With HSE06 hybrid DFT, we obtain for Cu<sub>4</sub>CoSn<sub>2</sub>S<sub>7</sub> (C2, monoclinic) (remark: not the ground state) a computed band-gap energy of 1.15 eV.
Calculations on the (100) face of Cd<sub>3</sub>Zn<sub>2</sub>Se<sub>2</sub>Te<sub>3</sub> (Imm2, orthorhombic) (8.7 Å film) with r2SCAN meta-GGA yield an electron affinity of 3.76 eV.
With rev-vdW-DF2, we obtain for Mo<sub>2</sub>Sn<sub>2</sub>SeS<sub>7</sub> (Pm, monoclinic) a V/N of 21.0 Å³ per atom.
Calculations on a neutral Si vacancy in YbNi2Si2 (I4/mmm) (25-atom cell) with HSE06 hybrid DFT yield a mean density of states in a window of roughly ±0.4 eV centred on E<sub>F</sub> of 0.512 states/eV per atom.
Calculations on the (110) surface of Rh2NiGe (Fm-3m) (8.3 Å film) with MACE-MPA-0 (machine-learned potential) yield a specific surface energy of 1.57 J m⁻².
Calculations on a V<sub>Sc</sub> (q = 0) center in Sc<sub>3</sub>O (P6<sub>3</sub>/mcm, hexagonal) (24-atom cell, Sc-rich) with PET-MAD-S 1.6 (machine-learned potential) yield an energy of formation of 2.03 eV.
Calculations on Ti<sub>3</sub>Sn (Pm-3m, cubic) with r2SCAN+D3(BJ)-ATM yield a mean density of states in a window of roughly ±0.4 eV centred on E<sub>F</sub> of 1.328 states/eV per atom.
With r2SCAN+D3(BJ), we obtain for the (11-20) surface of Y2PtTe (R-3m) (4.1 Å film) an E<sub>vac</sub> − E<sub>F</sub> of 3.46 eV.
Calculations on As substituting for O (6-fold site) in Ba3SrNb2O9 (P-3m1) (1 in 18) with HSE06 hybrid DFT (remark: doubtful: it includes the strain energy of another functional's geometry) yield a ΔE<sub>sub</sub> of 6.55 eV.
Calculations on the (100) face of SrAu<sub>5</sub>Ga (I-4m2, tetragonal) (10.7 Å film) with DFT-LDA yield an E<sub>vac</sub> − E<sub>F</sub> of 4.93 eV.
Calculations on TaWMo<sub>4</sub> (Cmmm, orthorhombic) with DFT (PBEsol) yield a V/N of 15.7 Å³ per atom.
Calculations on a (110) film of Pd8ZnIn2 (about 12 Å thick (on the ordered crystal's own axes)) with HSE06 hybrid DFT yield an E<sub>vac</sub> − E<sub>F</sub> of 4.41 eV.
With HSE06 hybrid DFT, we obtain for the (010) surface of Cd4HgS4Te (Cm) (8.4 Å film) a valence band maximum below the vacuum level of 6.22 eV.
With r2SCAN meta-GGA, we obtain for La<sub>2</sub>Co<sub>3</sub>NiSi<sub>4</sub> (P-4m2, tetragonal) an a-axis lattice constant of 4.063 Å and a c-axis length of 9.841 Å.
With r2SCAN meta-GGA, we obtain for a H<sub>i</sub> (q = 0) center in NbWCo<sub>4</sub> (P-3m1, trigonal) (36-atom cell) a mean density of states in a window of roughly ±0.4 eV centred on E<sub>F</sub> of 1.350 states/eV per atom.
With r2SCAN meta-GGA, we obtain for a Sb<sub>Ga</sub> (q = 0) center (site 5 of 8) in Ga<sub>8</sub>PAs<sub>4</sub>Sb<sub>3</sub> (Cm, monoclinic) (32-atom cell) (remark: doubtful) a M<sub>tot</sub> per cell of 0.111 Bohr magnetons and a maximum atom-resolved spin moment of 0.026 Bohr magnetons.
With r2SCAN+D3(BJ), we obtain for ZrSe<sub>2</sub>I<sub>2</sub> (C2/m, monoclinic) a formation energy from the elements of -1.19 eV atom⁻¹.
With HSE06 hybrid DFT, we obtain for Co substituting for Ni (6-fold site) in Ni2AgAl3 (P3m1) (1 in 8) a ΔE<sub>sub</sub> of 0.96 eV.
With DFT (PBEsol), we obtain for the (10-11) surface of Ir4Ni (R-3m) (4.6 Å film) an E<sub>vac</sub> − E<sub>F</sub> of 5.44 eV.
With r2SCAN+SOC, we obtain for a Sb<sub>Se</sub> center (next to 3 Hf) in HfZrSe<sub>2</sub>Te<sub>2</sub> (P-3m1, trigonal) (1 in 16) (remark: doubtful: it includes the strain energy of another functional's geometry) a ΔE<sub>sub</sub> of 2.38 eV.
With r2SCAN+SOC, we obtain for a Sn<sub>In</sub> center in LaCuIn (P31m, trigonal) (1 in 9) a mean density of states in a window of roughly ±0.4 eV centred on E<sub>F</sub> of 0.592 states/eV per atom.
With r2SCAN meta-GGA, we obtain for BaHBr<sub>2</sub> (Pm, monoclinic) an average bond length from Ba to its 7 closest atoms of 3.250 Å.
Calculations on a V<sub>Hf</sub> (q = 0) center (12-fold site) in Hf<sub>6</sub>GaBi<sub>2</sub> (P-62m, hexagonal) (27-atom cell, from the pure elements) with DFT (PBEsol) yield an energy of formation of 1.93 eV.
With r2SCAN+SOC, we obtain for the (110) surface of B2 GdAl (Pm-3m) (7.6 Å film) a net magnetization of 3.94 μB/atom.